r2SCAN on r2SCAN+rVV10 geometries run on Ir(111) slab with a p(2×2) array of O adatoms in threefold fcc positions (¼ monolayer), surface Ir atom (bonded to 9 Ir, and to Al of the adsorbate; 1.2 Å below the adsorbate-free surface's top heavy atom) beside reacted AlHMe2 (split into CH3Al (on Ir and O), H (on Ir) and CH3 (on O)), coverage 0.98 per nm² (remark: other products may be lower) finished: net Bader charge of the iridium atom in the ground state = -0.51 e, QTAIM charge of Ir in the presence of the core hole, including the hole's charge = -0.62 e